Computed values

## free-standing (101)-oriented anatase TiO₂ film (I41/amd, 6 cation layers thick), p(2×1), clean surfaces, 2 substitutional In at Ti sites with 1 O vacancy per 39 Å² cell, dopants in the middle of the film
r2SCAN+rVV10 results
remark: not checked against measurements
solution energy (taking up bixbyite In2O3 and giving off rutile TiO2): 1.449 eV per In
vacuum-level step change abs(ΔE_vac(doped) − ΔE_vac(undoped)): 0.03 eV

## freestanding (001)-oriented monoclinic Hf₀.₅Zr₀.₅O₂ (P21/c) thin film with a thickness of 6 cation layers, 2×1 lateral cell, Hf and Zr alternating plane by plane, bare surfaces, 2 In on Hf sites and 1 O vacancy per 53 Å² cell, dopants in the middle layers
LDA on r2SCAN+rVV10 geometries results
remark: not checked against measurements
ΔE_sol per In, C-type In₂O₃ → m-HfO₂: 0.817 eV per In

## substrate-free ZrO₂ film 6 cation layers thick, cut parallel to the (101) plane of the tetragonal P42/nmc crystal, indices referred to a 3.6 × 3.6 × 5.2 Å cell, clean surfaces, 2 In substituting for Zr and 1 O vacancy per 45 Å² surface cell, dopants in the top cation layer
one-shot HSE06 on r2SCAN+rVV10 orbitals and geometries results
remark: not checked against measurements
ΔE_sol per In, C-type In₂O₃ → m-ZrO₂: 0.030 eV per In

## 6-cation-layer free-standing (101̄0) slab of hexagonal wurtzite ZnO (P63mc), 2×1 supercell, non-passivated, 1 In_Zn and 1 N_O in each 34 Å² cell, dopants placed in the outermost cation layer
r2SCAN on r2SCAN+rVV10 geometries results
remark: not checked against measurements
solution energy (taking up bixbyite In2O3 and NH3 and giving off wurtzite ZnO and H2O): 1.644 eV per In
doping-induced change in the vacuum level difference (dopant-side surface minus opposite surface): -0.07 eV

## 6-cation-layer free-standing (101̄0) slab of hexagonal wurtzite GaN (P63mc), 2×1 cell with bare faces: 1 In substituted for Ga, 33 Å² cell, dopants in the central layers
PBEsol on r2SCAN+rVV10 geometries results
remark: not checked against measurements
solution energy (taking up wurtzite InN and giving off wurtzite GaN): 0.329 eV per In
vacuum-level step change abs(ΔE_vac(doped) − ΔE_vac(undoped)): 0.09 eV